First-principles data

Within r²SCAN, PdSe (P6₃/mmc, #194) is found to have a per-atom electron population of the occupied Pd(4d) states of 9.0, an occupied Pd 4d band centre relative to E_F of -3.13 eV, a per-atom electron population of the occupied Se(4p) states of 4.3 and an occupied Se 4p band centre relative to E_F of -4.23 eV.
TlHgScCl₆ (P-31c, #163) was studied in r2SCAN+rVV10, where its per-atom electron population of the occupied Tl(6s) states equals 2.0, its barycentre of the filled part of the Tl 6s band referenced to the valence band edge E_v equals -2.77 eV, its per-atom electron population of the occupied Tl(6p) states equals 0.7, its per-atom electron population of the occupied Hg(5d) states equals 10, its barycentre of the filled part of the Hg 5d band referenced to the valence band edge E_v equals -5.52 eV and its per-atom electron population of the occupied Sc(3d) states equals 1.5.
Within r²SCAN, Bi6VO12 (R-3) is found to have a per-atom electron population of the occupied Bi(6s) states of 1.7, an occupied Bi 6s band centre relative to E_F of -8.13 eV, a per-atom electron population of the occupied Bi(6p) states of 1.3, an occupied Bi 6p band centre relative to E_F of -3.76 eV, a per-atom electron population of the occupied V(3d) states of 2.9 and an occupied V 3d band centre relative to E_F of -3.45 eV.
Within r²SCAN, Ti3MoIn2 (Cmmm) is found to have a per-atom electron population of the occupied In(5p) states of 2.5 and an occupied In 5p band centre relative to E_F of -3.00 eV.
Within r²SCAN, KSbO3-type Bi₃Ir₃O₁₁ is found to have a per-atom electron population of the occupied O(2p) states of 4.9 and an occupied O 2p band centre relative to E_F of -4.55 eV.
Within r²SCAN, KPuN₂ (R-3m, #166) is found to have a per-atom electron population of the occupied N(2p) states of 3.8 and an occupied N 2p band centre relative to E_F of -2.66 eV.
Sr4AuGa (C2/c) was studied in r²SCAN, where its per-atom electron population of the occupied Au(5d) states equals 9.9, its occupied Au 5d band centre relative to E_F equals -4.72 eV, its per-atom electron population of the occupied Ga(4s) states equals 1.7, its occupied Ga 4s band centre relative to E_F equals -5.65 eV, its per-atom electron population of the occupied Ga(4p) states equals 3.5 and its occupied Ga 4p band centre relative to E_F equals -0.91 eV.
Within r2SCAN+rVV10, La₄SiTe₃ (P2/c, #13) is found to have a per-atom electron population of the occupied La(5d) states of 2.1, a per-atom electron population of the occupied La(4f) states of 0.2, an occupied La 4f band centre relative to E_F of -2.11 eV, a per-atom electron population of the occupied Si(3p) states of 3.0, an occupied Si 3p band centre relative to E_F of -1.53 eV and a per-atom electron population of the occupied Te(5s) states of 1.6.
Ba₄Sm₂Cu₂O₉ (P-4n2, #118) was studied in r2SCAN+U, where its per-atom electron population of the occupied O(2p) states equals 5.2 and its barycentre of the filled part of the O 2p band referenced to the valence band edge E_v equals -1.82 eV.
Within r²SCAN, AuRh2S4 (Fd-3m) is found to have a per-atom electron population of the occupied Au(5d) states of 9.5, an occupied Au 5d band centre relative to E_F of -4.05 eV, a per-atom electron population of the occupied Rh(4d) states of 7.8, an occupied Rh 4d band centre relative to E_F of -2.83 eV, a per-atom electron population of the occupied S(3p) states of 4.4 and an occupied S 3p band centre relative to E_F of -4.07 eV.
Within r²SCAN, YTi₂Rh₄Al (R-3m, #166) is found to have a per-atom electron population of the occupied Y(4d) states of 2.1, an occupied Y 4d band centre relative to E_F of -2.37 eV, a per-atom electron population of the occupied Ti(3d) states of 2.7, an occupied Ti 3d band centre relative to E_F of -2.50 eV, a per-atom electron population of the occupied Rh(4d) states of 8.4 and an occupied Rh 4d band centre relative to E_F of -3.03 eV.
Within r²SCAN, CaPtTeO6 (P312) is found to have a per-atom electron population of the occupied Pt(5d) states of 7.6, a barycentre of the filled part of the Pt 5d band referenced to the valence band edge E_v of -3.47 eV, a per-atom electron population of the occupied Te(5s) states of 0.8, a barycentre of the filled part of the Te 5s band referenced to the valence band edge E_v of -9.91 eV, a per-atom electron population of the occupied Te(5p) states of 1.2 and a barycentre of the filled part of the Te 5p band referenced to the valence band edge E_v of -5.99 eV.